α-GeS
functional: DFT (PBE)
formation energy: -0.3 eV atom⁻¹
measured: formation enthalpy = -69 kJ/mol (298 K)

akermanite Ca2MgSi2O7
functional: vdW-DF3-opt2
formation energy: -3.2 eV atom⁻¹
measured: formation enthalpy = -902.3 kcal/mol (akermanite, single crystal, 298 K)

beta-NaBH4 (P4_2/nmc)
functional: r2SCAN+D3
formation energy: -0.4 eV atom⁻¹
measured: NaBH4 (Fm-3m): formation enthalpy = -43.82 kcal/mol (298 K)

triclinic CuWO4
functional: PBE+D3
formation energy: -1.6 eV atom⁻¹
measured: formation enthalpy = -1105 kJ/mol (298 K)